Computed values

With r²SCAN, we obtain for an ordered alloy with Sn on 1 of 8 In sites in InP [F-43m] (neutral In7SnP8 cell of symmetry F-43m, in tension along [111], other stresses relaxed) a tensile Cauchy stress σ at a strain of 1% of 0.65 GPa, a tensile Cauchy stress σ at a strain of 2.5% of 1.84 GPa, a tensile Cauchy stress σ at a strain of 5% of 4.01 GPa, a tensile Cauchy stress σ at a strain of 7.5% of 6.15 GPa, a tensile Cauchy stress σ at a strain of 10% of 8.10 GPa and a tensile Cauchy stress σ at a strain of 12.5% of 9.71 GPa.